DFT results

Q: What does r2SCAN give for NiPd₃S₄ (space group P4₂/m, tetragonal)?
A: The mass per unit volume is 6.28 g cm⁻³, the formation energy with respect to competing phases is -10 meV atom⁻¹ and the energy of cohesion is 4.08 eV atom⁻¹.

Q: What does r2SCAN give for SrZn₄O₅ (space group P3m1, trigonal)?
A: The mass per unit volume is 5.34 g cm⁻³, the formation energy with respect to competing phases is 159 meV atom⁻¹ and the energy of cohesion is 3.94 eV atom⁻¹.

Task: estimate the r2SCAN result for AsS₂ (space group C2, monoclinic).
Answer: mass per unit volume 3.03 g cm⁻³, formation energy with respect to competing phases 18 meV atom⁻¹ and energy of cohesion 3.03 eV atom⁻¹

Q: What does r2SCAN give for La₁₆CoNi₁₁Rh₄ (space group Fmm2, orthorhombic) (non-spin-polarized)?
A: The mass per unit volume is 7.57 g cm⁻³, the energy of cohesion is 4.76 eV atom⁻¹ and the N(EF) is 0.693 per eV per atom.

Task: estimate the r2SCAN+rVV10 result for La2CuTe4 (space group P21).
Answer: mass per unit volume 6.69 g cm⁻³, formation energy with respect to competing phases 39 meV atom⁻¹, energy of cohesion 4.60 eV atom⁻¹ and N(EF) 0.07 per eV per atom
Experiment gives Cu0.5LaTe2 (alloy, orthorhombic, Pbcm) a density of 6.84 g/cm³ (X-ray density).

Task: estimate the r2SCAN+rVV10 result for Ta2CrB2 (space group P4/mbm).
Answer: mass per unit volume 12.89 g cm⁻³, formation energy with respect to competing phases -25 meV atom⁻¹, energy of cohesion 7.35 eV atom⁻¹ and N(EF) 0.27 per eV per atom

Q: What does r2SCAN give for Cr3Ni12Zn (space group P4/mmm)?
A: The mass per unit volume is 8.72 g cm⁻³, the formation energy with respect to competing phases is 30 meV atom⁻¹, the energy of cohesion is 4.24 eV atom⁻¹ and the N(EF) is 1.01 per eV per atom.

Q: What does r2SCAN give for La₂Be₂GeO₇ (space group P-42₁m, tetragonal)?
A: The mass per unit volume is 5.45 g cm⁻³, the formation energy with respect to competing phases is -21 meV atom⁻¹ and the energy of cohesion is 6.37 eV atom⁻¹.

Q: What does r2SCAN give for Y₅ZrN₆ (space group C2/m, monoclinic)?
A: The mass per unit volume is 6.08 g cm⁻³, the formation energy with respect to competing phases is -11 meV atom⁻¹, the energy of cohesion is 6.56 eV atom⁻¹ and the N(EF) is 0.13 per eV per atom.

Q: What does PBEsol give for LuFe6Sn6 (space group P6/mmm)?
A: The mass per unit volume is 9.50 g cm⁻³, the formation energy with respect to competing phases is 16 meV atom⁻¹ and the N(EF) is 0.55 per eV per atom.

Task: estimate the r2SCAN result for Sr₄Ir₆O₁₉ (space group I23, cubic).
Answer: mass per unit volume 7.53 g cm⁻³, formation energy with respect to competing phases -16 meV atom⁻¹, energy of cohesion 5.14 eV atom⁻¹ and N(EF) 0.20 per eV per atom

Task: estimate the r2SCAN result for BaPt₂Ga₅ (space group Immm, orthorhombic).
Answer: mass per unit volume 9.13 g cm⁻³, formation energy with respect to competing phases 3 meV atom⁻¹, energy of cohesion 4.14 eV atom⁻¹ and N(EF) 0.27 per eV per atom